crystal, space group, functional, wavelength of the reflectance dip [nm], minimum reflectance of the dip [%]
DyCuSi (dysprosium copper silicide), P6₃/mmc, r2SCAN meta-GGA, 460, 30